r²SCAN gives Pd8PtAl2 (space group C2/m) (remark: metallic, and in good metals electrons carry most of the heat) a K/G of 3.48, a longitudinal acoustic velocity of 4.73 km/s, a v_t of 2.16 km/s, an average sound velocity of 2.43 km/s, a Debye characteristic temperature of 296 K and a minimum lattice thermal conductivity of 0.84 W/m-K.
r2SCAN+rVV10 gives CaLa4As5 (space group Immm) (remark: metallic, and in good metals electrons carry most of the heat) a K/G of 2.13, a longitudinal acoustic velocity of 4.38 km/s, a v_t of 2.35 km/s, an average sound velocity of 2.62 km/s, a Debye characteristic temperature of 254 K and a minimum lattice thermal conductivity of 0.53 W/m-K.
r2SCAN+rVV10 gives C12H9FN2O (space group Cc) a K/G of 2.61, a longitudinal acoustic velocity of 3.72 km/s, a v_t of 1.87 km/s, an average sound velocity of 2.10 km/s, a Debye characteristic temperature of 293 K and a minimum lattice thermal conductivity of 0.91 W/m-K.
r2SCAN+U gives Cu2FeIrO4 (space group P-3m1) a K/G of 3.91, a longitudinal acoustic velocity of 5.51 km/s, a v_t of 2.41 km/s, an average sound velocity of 2.72 km/s, a Debye characteristic temperature of 354 K and a minimum lattice thermal conductivity of 1.1 W/m-K.
r²SCAN predicts that La2Rh4GaP3 (space group P-4m2) (remark: metallic, and in good metals electrons carry most of the heat) has a K/G of 2.91, a longitudinal acoustic velocity of 5.29 km/s, a v_t of 2.57 km/s, an average sound velocity of 2.88 km/s, a Debye characteristic temperature of 333 K and a minimum lattice thermal conductivity of 0.87 W/m-K.
r²SCAN predicts that BaAgGa2Al (space group I-4m2) (remark: metallic, and in good metals electrons carry most of the heat) has a K/G of 1.62, a longitudinal acoustic velocity of 4.16 km/s, a v_t of 2.42 km/s, an average sound velocity of 2.69 km/s, a Debye characteristic temperature of 282 K and a minimum lattice thermal conductivity of 0.62 W/m-K.
r²SCAN gives La2Y2Co (space group C2/m) (remark: metallic, and in good metals electrons carry most of the heat) a K/G of 2.71, a longitudinal acoustic velocity of 2.94 km/s, a v_t of 1.46 km/s, an average sound velocity of 1.64 km/s, a Debye characteristic temperature of 156 K and a minimum lattice thermal conductivity of 0.33 W/m-K.
r2SCAN+rVV10 predicts that Sr8N4S (space group F-43m) has a K/G of 4.74, a longitudinal acoustic velocity of 3.88 km/s, a v_t of 1.57 km/s, an average sound velocity of 1.78 km/s, a Debye characteristic temperature of 176 K and a minimum lattice thermal conductivity of 0.43 W/m-K.
r²SCAN gives BaCu6P2 (space group P4/mmm) (remark: metallic, and in good metals electrons carry most of the heat) a K/G of 2.55, a longitudinal acoustic velocity of 4.36 km/s, a v_t of 2.21 km/s, an average sound velocity of 2.48 km/s, a Debye characteristic temperature of 293 K and a minimum lattice thermal conductivity of 0.77 W/m-K.
r²SCAN gives Bi2MgTiO6 (bismuth magnesium titanate) (space group R3) a K/G of 2.27, a longitudinal acoustic velocity of 4.52 km/s, a v_t of 2.38 km/s, an average sound velocity of 2.66 km/s, a Debye characteristic temperature of 341 K and a minimum lattice thermal conductivity of 0.95 W/m-K.
r2SCAN+rVV10 predicts that Ba3ThSe7 (space group Imm2) has a K/G of 2.07, a longitudinal acoustic velocity of 3.55 km/s, a v_t of 1.92 km/s, an average sound velocity of 2.15 km/s, a Debye characteristic temperature of 202 K and a minimum lattice thermal conductivity of 0.41 W/m-K.
r²SCAN predicts that ScCoRuSn (space group F-43m) (remark: metallic, and in good metals electrons carry most of the heat) has a K/G of 1.56, a longitudinal acoustic velocity of 5.54 km/s, a v_t of 3.25 km/s, an average sound velocity of 3.61 km/s, a Debye characteristic temperature of 430 K and a minimum lattice thermal conductivity of 1.1 W/m-K.
r²SCAN gives Sc2Hf3TiN6 (space group C2/m) (remark: metallic, and in good metals electrons carry most of the heat) a K/G of 1.36, a longitudinal acoustic velocity of 7.27 km/s, a v_t of 4.43 km/s, an average sound velocity of 4.89 km/s, a Debye characteristic temperature of 651 K and a minimum lattice thermal conductivity of 1.8 W/m-K.
r²SCAN predicts that TiMn12 (space group P-4m2) (remark: metallic, and in good metals electrons carry most of the heat) has a K/G of 1.11, a longitudinal acoustic velocity of 4.96 km/s, a v_t of 3.17 km/s, an average sound velocity of 3.49 km/s, a Debye characteristic temperature of 422 K and a minimum lattice thermal conductivity of 1.0 W/m-K.
r²SCAN gives Er2Ni2In (space group Cmmm) (remark: metallic, and in good metals electrons carry most of the heat) a K/G of 2.14, a longitudinal acoustic velocity of 3.87 km/s, a v_t of 2.07 km/s, an average sound velocity of 2.32 km/s, a Debye characteristic temperature of 256 K and a minimum lattice thermal conductivity of 0.61 W/m-K.
r²SCAN predicts that Ni4AlGe3 (space group Cm) (remark: metallic, and in good metals electrons carry most of the heat) has a K/G of 2.17, a longitudinal acoustic velocity of 5.76 km/s, a v_t of 3.08 km/s, an average sound velocity of 3.44 km/s, a Debye characteristic temperature of 434 K and a minimum lattice thermal conductivity of 1.2 W/m-K.
r²SCAN gives SrPtTeO6 (space group P312) a K/G of 2.25, a longitudinal acoustic velocity of 5.11 km/s, a v_t of 2.70 km/s, an average sound velocity of 3.02 km/s, a Debye characteristic temperature of 371 K and a minimum lattice thermal conductivity of 1.0 W/m-K.
r²SCAN gives SnV4O12 (space group C2) a K/G of 1.94, a longitudinal acoustic velocity of 4.71 km/s, a v_t of 2.61 km/s, an average sound velocity of 2.90 km/s, a Debye characteristic temperature of 352 K and a minimum lattice thermal conductivity of 0.92 W/m-K.
r²SCAN predicts that YSc5Cu6 (space group Immm) (remark: metallic, and in good metals electrons carry most of the heat) has a K/G of 2.32, a longitudinal acoustic velocity of 5.11 km/s, a v_t of 2.67 km/s, an average sound velocity of 2.99 km/s, a Debye characteristic temperature of 342 K and a minimum lattice thermal conductivity of 0.86 W/m-K.
r2SCAN+rVV10 gives LaAg3(CN)6·3H2O (space group P63/mcm) a K/G of 2.55, a longitudinal acoustic velocity of 4.20 km/s, a v_t of 2.13 km/s, an average sound velocity of 2.39 km/s, a Debye characteristic temperature of 297 K and a minimum lattice thermal conductivity of 0.82 W/m-K.
r²SCAN gives YMgPd2Ga2 (space group P-3m1) (remark: metallic, and in good metals electrons carry most of the heat) a K/G of 2.95, a longitudinal acoustic velocity of 4.51 km/s, a v_t of 2.18 km/s, an average sound velocity of 2.45 km/s, a Debye characteristic temperature of 277 K and a minimum lattice thermal conductivity of 0.71 W/m-K.
r²SCAN gives Ca2MgZn3Ge4 (space group P-4m2) (remark: metallic, and in good metals electrons carry most of the heat) a K/G of 2.05, a longitudinal acoustic velocity of 4.66 km/s, a v_t of 2.54 km/s, an average sound velocity of 2.83 km/s, a Debye characteristic temperature of 311 K and a minimum lattice thermal conductivity of 0.74 W/m-K.
r²SCAN gives BeZnSi2P4 (space group I-4) a K/G of 1.44, a longitudinal acoustic velocity of 7.92 km/s, a v_t of 4.76 km/s, an average sound velocity of 5.27 km/s, a Debye characteristic temperature of 601 K and a minimum lattice thermal conductivity of 1.4 W/m-K.
r2SCAN+rVV10 predicts that K3FeSe3 (space group P21/c) has a K/G of 2.23, a longitudinal acoustic velocity of 3.16 km/s, a v_t of 1.67 km/s, an average sound velocity of 1.87 km/s, a Debye characteristic temperature of 180 K and a minimum lattice thermal conductivity of 0.38 W/m-K.